Calculated properties

When monoclinic Sn<sub>2</sub>PbS<sub>2</sub>I<sub>2</sub> in C2/m is calculated with HISS, the average volume per atom is 35.8 Å³ per atom.

We ran TM on orthorhombic WMoIrAl in Pmmm and found that its average volume per atom is 14.8 Å³ per atom.

We ran r2SCAN on ZrNi2Si2 in I4/mmm (+2.4% biaxial strain in the (001) plane, other dimensions held) (remark: without LO-TO splitting) and found that its maximum zone-center phonon frequency (no LO-TO splitting) is 455 cm-1.

We ran PBEsol on tetragonal ZrTiZn in P4/mmm and found that its average volume per atom is 17.7 Å³ per atom.

When tetragonal CeRuAsO in P4/nmm is calculated with r2SCAN, the average volume per atom is 17.2 Å³ per atom.

We ran PET-OMat-S (machine-learned potential) on orthorhombic In<sub>3</sub>Ga<sub>2</sub>AlAs<sub>6</sub> in Pmm2 and found that its average volume per atom is 26.6 Å³ per atom.

When chalcopyrite CuGaSe2 in I-42d is calculated with LDA, the lowest q = 0 optical phonon frequency ν<sub>opt</sub> (minus sign if imaginary) is 68.09 cm-1.

We ran r2SCAN on orthorhombic NaLi<sub>2</sub>Se<sub>8</sub>S in Imm2 and found that its average distance between each S atom and its closest neighbour is 2.172 angstrom.